Simulation summary

formula & case & method & remark & result \\
\hline
single gas-phase pair of neutral Y and Zr atoms & zero of energy at infinitely separated atoms, lowest electronic state obtained & scalar-relativistic r2SCAN & not checked against measurements; r2SCAN's free Zr atom has a configuration that isn't the lowest in CCSD(T) & interaction energy (1.8 Å apart) 4.088 eV; interaction energy (2 Å apart) 0.269 eV; interaction energy (2.2 Å apart) -1.185 eV; interaction energy (2.4 Å apart) -1.630 eV \\
single gas-phase pair of neutral O and Bi atoms & zero of energy at infinitely separated atoms, lowest electronic state obtained & scalar-relativistic LDA & not checked against measurements; lacks spin-orbit coupling, which matters here & interaction energy (0.9 Å apart) 129.8 eV; interaction energy (1 Å apart) 80.45 eV; interaction energy (1.1 Å apart) 48.50 eV; interaction energy (1.2 Å apart) 27.28 eV; interaction energy (1.3 Å apart) 13.76 eV; interaction energy (1.4 Å apart) 5.313 eV \\
single gas-phase pair of neutral Si and I atoms & zero of energy at infinitely separated atoms, lowest electronic state obtained & scalar-relativistic LDA & not checked against measurements & interaction energy (1.2 Å apart) 60.99 eV; interaction energy (1.3 Å apart) 41.40 eV; interaction energy (1.4 Å apart) 27.29 eV; interaction energy (1.5 Å apart) 17.17 eV; interaction energy (1.6 Å apart) 10.02 eV; interaction energy (1.8 Å apart) 1.631 eV \\
an isolated pair of neutral H and V atoms & lowest electronic state found, relative to the separate atoms & scalar-relativistic Hartree-Fock & not checked against measurements & interaction energy (0.05 Å apart) 4682.6 eV; interaction energy (0.07 Å apart) 2982.6 eV; interaction energy (0.1 Å apart) 1777.2 eV; interaction energy (0.125 Å apart) 1259.7 eV; interaction energy (0.15 Å apart) 941.3 eV; interaction energy (0.2 Å apart) 580.3 eV \\
single gas-phase pair of neutral K and I atoms & zero of energy at infinitely separated atoms, lowest electronic state obtained & scalar-relativistic ωB97M-V & not checked against measurements & interaction energy (1.2 Å apart) 90.66 eV; interaction energy (1.3 Å apart) 63.00 eV; interaction energy (1.4 Å apart) 44.06 eV; interaction energy (1.5 Å apart) 31.37 eV; interaction energy (1.6 Å apart) 22.51 eV; interaction energy (1.8 Å apart) 10.96 eV \\
an isolated pair of neutral Si and Tc atoms & lowest electronic state found, relative to the separate atoms & scalar-relativistic r2SCAN & not checked against measurements & interaction energy (0.2 Å apart) 10929.9 eV; interaction energy (0.25 Å apart) 6693.8 eV; interaction energy (0.3 Å apart) 4379.6 eV; interaction energy (0.35 Å apart) 3036.5 eV; interaction energy (0.4 Å apart) 2183.7 eV; interaction energy (0.45 Å apart) 1568.7 eV \\
an isolated pair of neutral Te atoms & lowest electronic state found, relative to the separate atoms & scalar-relativistic CCSD(T) & not checked against measurements & interaction energy (1.5 Å apart) 42.21 eV; interaction energy (1.6 Å apart) 28.04 eV; interaction energy (1.8 Å apart) 10.97 eV; interaction energy (2 Å apart) 2.649 eV; interaction energy (2.2 Å apart) -1.101 eV; interaction energy (2.4 Å apart) -2.498 eV \\
single gas-phase pair of neutral Cl and Sn atoms & zero of energy at infinitely separated atoms, lowest electronic state obtained & scalar-relativistic Hartree-Fock & not checked against measurements & interaction energy (0.25 Å apart) 8939.5 eV; interaction energy (0.3 Å apart) 5978.9 eV; interaction energy (0.35 Å apart) 4086.2 eV; interaction energy (0.4 Å apart) 2867.4 eV; interaction energy (0.45 Å apart) 2079.2 eV; interaction energy (0.5 Å apart) 1551.3 eV \\
an isolated pair of neutral Zr and Pd atoms & lowest electronic state found, relative to the separate atoms & scalar-relativistic ωB97M-V & not checked against measurements & interaction energy (1.3 Å apart) 44.24 eV; interaction energy (1.4 Å apart) 26.55 eV; interaction energy (1.5 Å apart) 15.40 eV; interaction energy (1.6 Å apart) 8.405 eV; interaction energy (1.8 Å apart) 1.399 eV; interaction energy (2 Å apart) -1.135 eV \\
single gas-phase pair of neutral Mn and Cu atoms & zero of energy at infinitely separated atoms, lowest electronic state obtained & scalar-relativistic CCSD(T) & not checked against measurements & interaction energy (0.25 Å apart) 7805.7 eV; interaction energy (0.35 Å apart) 3444.3 eV; interaction energy (0.4 Å apart) 2435.1 eV; interaction energy (0.45 Å apart) 1674.3 eV; interaction energy (0.6 Å apart) 607.4 eV; interaction energy (0.7 Å apart) 340.8 eV \\
single gas-phase pair of neutral B and Ca atoms & zero of energy at infinitely separated atoms, lowest electronic state obtained & scalar-relativistic PBE0 & not checked against measurements & interaction energy (1.4 Å apart) 5.495 eV; interaction energy (1.5 Å apart) 3.849 eV; interaction energy (1.6 Å apart) 2.624 eV; interaction energy (1.8 Å apart) 0.567 eV; interaction energy (2 Å apart) -0.604 eV; interaction energy (2.2 Å apart) -1.046 eV \\
pair of neutral Nb atoms in vacuum & zero of energy at infinitely separated atoms, lowest electronic state obtained & scalar-relativistic PBE0 & not checked against measurements & interaction energy (0.3 Å apart) 10162.0 eV; interaction energy (0.35 Å apart) 6863.3 eV; interaction energy (0.4 Å apart) 4890.4 eV; interaction energy (0.45 Å apart) 3444.8 eV; interaction energy (0.5 Å apart) 2465.5 eV; interaction energy (0.6 Å apart) 1371.6 eV \\
an isolated pair of neutral Y and I atoms & lowest electronic state found, relative to the separate atoms & scalar-relativistic PBE0 & not checked against measurements & interaction energy (0.8 Å apart) 616.4 eV; interaction energy (0.9 Å apart) 391.8 eV; interaction energy (1 Å apart) 260.8 eV; interaction energy (1.1 Å apart) 178.8 eV; interaction energy (1.2 Å apart) 124.0 eV; interaction energy (1.3 Å apart) 86.39 eV \\
single gas-phase pair of neutral Sr and Re atoms & zero of energy at infinitely separated atoms, lowest electronic state obtained & scalar-relativistic PBE0 & not checked against measurements & interaction energy (0.35 Å apart) 9640.0 eV; interaction energy (0.4 Å apart) 6623.6 eV; interaction energy (0.45 Å apart) 4663.6 eV; interaction energy (0.5 Å apart) 3309.3 eV; interaction energy (0.6 Å apart) 1740.2 eV; interaction energy (0.7 Å apart) 993.1 eV \\
single gas-phase pair of neutral O and Si atoms & zero of energy at infinitely separated atoms, lowest electronic state obtained & scalar-relativistic CCSD(T) & not checked against measurements & interaction energy (0.8 Å apart) 69.43 eV; interaction energy (0.9 Å apart) 36.07 eV; interaction energy (1 Å apart) 15.70 eV; interaction energy (1.1 Å apart) 3.873 eV; interaction energy (1.2 Å apart) -2.712 eV; interaction energy (1.3 Å apart) -6.139 eV \\
single gas-phase pair of neutral Sn and Cs atoms & zero of energy at infinitely separated atoms, lowest electronic state obtained & scalar-relativistic CCSD(T) & not checked against measurements & interaction energy (2.8 Å apart) -0.389 eV; interaction energy (3 Å apart) -1.000 eV \\